Computed values

Crystal; Space group; System; experiment; Method; Remark; Average electron effective mass [m0]
BaHfN2O8; P-3m1; -; -; r2SCAN; -; 0.73
C₂N₂S; #64; -; -; r2SCAN+D4; -; 1.45
Na2In2S3Te; C2; -; -; HSE06; -; 0.27
scandium(III) selenide; #62; -; -; r2SCAN; -; 0.55
antimony pentachloride; #194; -; -; vdW-DF-cx; -; 0.56
scandium oxychloride; #59; -; -; r2SCAN+D3(BJ); doubtful; 1.84
Sn₃ZrS₃Se₅; #156; -; -; v2-sregTM; -; 0.52
Bi2Te3; P-3m1; +1% biaxial strain in the (0001) plane; unstrained Bi2Te3 (tetradymite, R-3m): electron mass 0.58 m_e (density-of-states); rev-vdW-DF2; -; 0.10
zinc telluride; #181; -3.6% biaxial strain in the (11-20) plane; unstrained ZnTe (F-43m): electron mass 0.124 m_e (conduction band edge); HSE06; -; 0.09
BeMnS₂; #122; at 4.5 GPa; -; r2SCAN; doubtful: two programs disagree under PBEsol; 1.60
C₁₈H₁₂N₄; #2; at 0.5 GPa; -; MVS; -; 1.45
UBi₂O₆; #164; +2% biaxial strain in the (0001) plane; -; r2SCAN; -; 3.77